tetragonal BaPbZr$_2$O$_6$ (P4/mmm), +1% equibiaxial strain in (001), other strain components zero
functional: PBE
remark: doubtful
mean electron mass: 0.48 electron masses

tetragonal LaYGa$_2$O$_6$ (I-42m)
functional: r²SCAN
mean electron mass: 0.75 electron masses

tetragonal Ca$_2$ZnO$_2$Cl$_2$ (I4/mmm), at 10 GPa
functional: r²SCAN
mean electron mass: 0.55 electron masses

rhombohedral NaLiNb$_2$O$_6$ (R3)
functional: PBE
remark: doubtful: the k-points may have missed a band edge, or a crossing of bands
mean electron mass: 1.28 electron masses

tetragonal SrCaTi$_2$O$_6$ (I-42m), ε$_{biax}$ = -2.4% in the (001) plane
functional: r²SCAN
remark: doubtful
mean electron mass: 0.91 electron masses

PbZrO3 (P4mm), +1.2% biaxial strain in the (100) plane
functional: r²SCAN
mean electron mass: 0.34 electron masses

rhombohedral ordered SnS$_{1.75}$Se$_{0.25}$ (R3m), ε$_{biax}$ = +1.2% in the (0001) plane
functional: PW91
mean electron mass: 0.40 electron masses

Sn3Ge3N8 (P-6), -1% uniaxial strain along [1-100]
functional: PBEsol
remark: doubtful: the differences between the cells may be largely numerical noise or rounding
mean electron mass: 0.16 electron masses

ZnAl2S4 (Fd-3m)
functional: PBE
remark: doubtful: the result may have an error that comes from the set-up or the analysis
mean electron mass: 0.35 electron masses

Li2TaNbSe6 (R3)
functional: PW91
mean electron mass: 0.37 electron masses

B6N5As (R32)
functional: rVV10
mean electron mass: 0.70 electron masses

hexagonal ordered W$_{0.5}$Mo$_{0.5}$S$_2$ (P-6m2)
functional: r2SCAN+rVV10
remark: doubtful
mean electron mass: 0.65 electron masses

orthorhombic YScAl$_2$N$_4$ (Pmm2), -2.25% equibiaxial strain in (100), other strain components zero
functional: LAK
mean electron mass: 0.38 electron masses

rhombohedral ordered Sc$_{0.5}$Al$_{0.5}$N (R-3m), +3% strain along [11-20], no Poisson relaxation
functional: optB88-vdW
remark: doubtful
mean electron mass: 0.40 electron masses

hexagonal YAlO$_3$, -0.8% uniaxial deformation along [1-100]
functional: r²SCAN
mean electron mass: 0.41 electron masses

rhombohedral MgZnSn$_2$O$_6$ (R3), in the unit cell of MgZnGe$_2$O$_6$
functional: PBE
mean electron mass: 0.30 electron masses

trigonal YGa$_2$N$_3$ (P-3m1)
functional: LDA
mean electron mass: 0.30 electron masses

rhombohedral YIn$_2$AlO$_6$ (R3), +0.8% uniaxial deformation along [0001]
functional: AM05
mean electron mass: 0.31 electron masses

Ga3PAs2 (P63mc), -0.8% biaxial strain in the (10-10) plane
functional: PBEsol
mean electron mass: 0.15 electron masses

monoclinic TaNbO$_5$ (Pm), -1% uniaxial deformation along [001]
functional: PBEsol
remark: doubtful
mean electron mass: 0.59 electron masses

cubic Mg$_4$TiSiO$_8$ (F-43m)
functional: PBE
mean electron mass: 1.01 electron masses

orthorhombic ZrSi$_2$O$_6$ (C222), ε$_{biax}$ = +1.2% in the (001) plane
functional: r²SCAN
mean electron mass: 0.61 electron masses

wurtzite GaAs (P6$_3$mc), -1.5% uniaxial deformation along [11-20]
functional: LDA
mean electron mass: 0.03 electron masses
measured: unstrained GaAs (phase not stated): electron mass 0.067 m_e (Γ minimum)

monoclinic Hf$_2$ZrGeSi$_2$N$_8$ (C2), +2% strain along [010], no Poisson relaxation
functional: vdW-DF-cx
remark: doubtful: the differences between the cells may be largely numerical noise or rounding
mean electron mass: 0.68 electron masses

W3MoS2Se6 (P3m1)
functional: GFN1-xTB (tight binding)
mean electron mass: 0.97 electron masses

beta-Hg2MoO4 (P21/c), +1.6% uniaxial strain along [001]
functional: LDA
remark: doubtful
mean electron mass: 1.00 electron masses

wurtzite CdSe
functional: PBE
mean electron mass: 0.07 electron masses
measured: electron mass 0.13 m_e (wurtzite, 300 K)

monoclinic ordered Ge$_{1.5}$Si$_{1.5}$N$_4$ (C2), -1.2% uniaxial deformation along [001]
functional: LDA
mean electron mass: 0.45 electron masses

tetragonal Pb$_2$HfTiO$_6$ (P4mm)
functional: PBEsol
remark: doubtful
mean electron mass: 0.46 electron masses

HfZr3O8 (I-42m), at 12 GPa
functional: PBEsol
mean electron mass: 0.74 electron masses

trigonal ordered Cd$_{0.5}$Zn$_{0.5}$Te (P3m1)
functional: PBE
mean electron mass: 0.06 electron masses

orthorhombic MgSiN$_2$ (Pna2$_1$), +2% uniaxial deformation along [100]
functional: MS2
mean electron mass: 0.34 electron masses